Computed values

| compound | case | theory | remark | Gibbs free energy change ΔG from the free reactants to the 6th intermediate (adduct) at 25 °C [kJ mol⁻¹] | Gibbs energy of the seventh transition state relative to the separated reactants (Si-N breaks, 25 °C) [kJ/mol] | free energy of the product complex with respect to the isolated reactants at 25 °C [kJ mol⁻¹] |
|---|---|---|---|---|---|---|
| HF-promoted Si–N hydrolysis of the silicon nitride model cluster Si(NH2)3-N(SiH3)2 in water | extra explicit waters: 3, etchant: 1 M, mechanism: associative | ωB97M-V/C-PCM//B3LYP-D4 | this method missed its lab check | 2.7 | 10.8 | -71.0 |
| aqueous cleavage of the Si-N bond of Si(NH2)2F-NHSiH3 (a cluster model of silicon nitride) by water (helped by NH4⁺) | extra explicit waters: 3, etchant: 1 M, mechanism: associative | r²SCAN-D4/SMD//B3LYP-D4 | this method missed its lab check | -52.8 | -34.8 | -74.6 |